Calculated properties

KNa₂LaCl₆ (R3), Mg_Na (site 1 of 2), 1 of 6 replaced
functional: DFT-PBEsol
substitution energy E_sub: 1.9 eV

Cu2ZnGeTe4 (I-4), Na substituting for Cu (site 2 of 2), 1 in 8
functional: MACE-MPA-0 (machine-learned potential)
substitution energy E_sub: -0.8 eV

Au₂Cu₂Sn (I4mm), Pt_Au (10-fold site), 1 of 10 replaced
functional: r2SCAN+SOC
substitution energy E_sub: -0.3 eV

NiAgCu₂Al₆ (P3m1), Fe_Ni, 1 of 4 replaced
functional: BEEF-vdW
remark: doubtful: it includes the strain energy of another functional's geometry
substitution energy E_sub: 0.1 eV

SrMgPdSi₂ (I-4m2), Pt_Pd, 1 of 5 replaced
functional: MACE-MPA-0 (machine-learned potential)
substitution energy E_sub: -0.5 eV

SrTa4O11 (P6322), Hf substituting for Ta (site 2 of 2), 1 in 8
functional: DFT-PBEsol
substitution energy E_sub: 1.0 eV

rhombohedral LaGaO₃, Ba_La, 1 of 8 replaced
functional: BLYP
remark: doubtful: it includes the strain energy of another functional's geometry
substitution energy E_sub: 3.7 eV

VNi2Al (Fm-3m), Zn substituting for Al, 1 in 8
functional: DFT-r2SCAN
substitution energy E_sub: 0.9 eV

Ti₄NbC₄ (I4/m), N_C, 1 of 16 replaced
functional: SevenNet-0 (machine-learned potential)
substitution energy E_sub: -1.8 eV

Cs3KS2 (P-4m2), Se substituting for S, 1 in 8
functional: r2SCAN+D4
substitution energy E_sub: 0.0 eV

MgLa₂Rh₃Ge₄ (P-4m2), K_La, 1 of 8 replaced
functional: LAK
remark: doubtful: it includes the strain energy of another functional's geometry
substitution energy E_sub: 2.9 eV

D022 TiAl₃, Sb_Al (site 1 of 2), 1 of 27 replaced
functional: SevenNet-0 (machine-learned potential)
substitution energy E_sub: 0.7 eV

La₁₀Ge₃As₃ (P-62m), Pb_Ge, 1 of 6 replaced
functional: DFT-PBEsol
substitution energy E_sub: 0.5 eV

LaZnC (C2/m), Au_Zn, 1 of 8 replaced
functional: DFT-PBEsol
substitution energy E_sub: -0.8 eV

MoN (P6₃/mmc), Ge_Mo (site 1 of 2), 1 of 16 replaced
functional: r2SCAN+SOC
remark: doubtful: it includes the strain energy of another functional's geometry
substitution energy E_sub: 3.3 eV

AgAuS (P2₁/m), Te_S, 1 of 12 replaced
functional: r2SCAN+D3(BJ)
substitution energy E_sub: 0.5 eV

AuAgC₄N₄ (P2/c), Se_N (site 2 of 2), 1 of 16 replaced
functional: r2SCAN+D3(BJ)-ATM
substitution energy E_sub: 2.0 eV

ScZrN (P3m1), C_N, 1 of 9 replaced
functional: rVV10
remark: doubtful: it includes the strain energy of another functional's geometry
substitution energy E_sub: 2.1 eV

Ni₆AuIn₃Sn₂ (Pmm2), Ga_Sn (site 1 of 2), 1 of 4 replaced
functional: PET-MAD-S 1.6 (machine-learned potential)
substitution energy E_sub: -0.1 eV

Mg₃Pd₂Ag₃ (P-62m), Mn_Mg, 1 of 9 replaced
functional: DFT-r2SCAN
substitution energy E_sub: 0.5 eV

chalcopyrite ZnSnP2 (I-42d), Hf substituting for Zn, 1 in 8
functional: DFT-PBEsol
substitution energy E_sub: 0.9 eV

Ru₂Al₃ (I4/mmm), Mo_Al (next to 6 Al and 8 Ru), 1 of 15 replaced
functional: rev-vdW-DF2
remark: doubtful: it includes the strain energy of another functional's geometry
substitution energy E_sub: 1.2 eV

Cd₂ZnSeTe₂ (P3m1), Sb_Te (site 3 of 4), 1 of 16 replaced
functional: DFT-r2SCAN
substitution energy E_sub: 1.5 eV

L12 NbIr₃, Ti_Ir, 1 of 24 replaced
functional: DFT-r2SCAN
substitution energy E_sub: 0.1 eV

L10 NiFe (P4/mmm), vanadium on the Fe site, 1 of 16 replaced
functional: PET-OMat-S (machine-learned potential)
substitution energy E_sub: -0.3 eV

In3AlAs2Sb2 (R3m), Sn substituting for In (next to 1 As and 3 Sb), 1 in 12
functional: MS1
remark: doubtful: it includes the strain energy of another functional's geometry
substitution energy E_sub: 0.7 eV

Ni2GeO4 (Fd-3m), Al substituting for Ni, 1 in 8
functional: r2SCAN+rVV10
remark: doubtful: it includes the strain energy of another functional's geometry
substitution energy E_sub: -2.9 eV

CaZr₃N₄ (P6₃/mmc), Hf_Zr (site 2 of 2), 1 of 18 replaced
functional: DFT-PBEsol
substitution energy E_sub: -0.1 eV

CdSnAsSb (Cc), Ag_Cd, 1 of 8 replaced
functional: DFT-PBEsol
substitution energy E_sub: 0.7 eV

HfZr₃P₄ (Pm-3m), Sb_P (next to 2 Hf and 4 Zr), 1 of 16 replaced
functional: PET-MAD-S 1.6 (machine-learned potential)
substitution energy E_sub: 2.1 eV

C15 TaCr₂, Cu_Ta, 1 of 8 replaced
functional: r2SCAN+SOC
substitution energy E_sub: 1.7 eV

Sc₄Ir₂PdZn (R-3m), Ga_Zn, 1 of 4 replaced
functional: DFT-HSE06
substitution energy E_sub: -0.2 eV